First-principles data

| formula | space group | case | functional | result |
|---|---|---|---|---|
| Pt | - | (111)-cut slab, t ≈ 14 Å, outermost Pt atoms replaced with Au | WC | theoretical band gap 0.0 eV |
| MnP-type PtGe | Pnma | (001) surface, 9.1 Å film | GGA-PBEsol | surface energy 1.4 J/m2 |
| Ba4Nb2O9 | P63/m | K substituting for Ba (site 3 of 3), 1 in 8 | DFT-LDA | net spin moment of the cell 1 μB; largest spin moment on one atom 0.101 μB |
| Ni2 Pd1(11-20) | P-3m1 | film thickness 5.3 Å | MEAM (force field) | surface energy 1.7 J/m2 |